YAl2Ge2 (space group P-3m1), element: Ge by PBEsol, harmonic => Ge RMS thermal displacement per Cartesian direction at 298 K from PBEsol 0.087 Å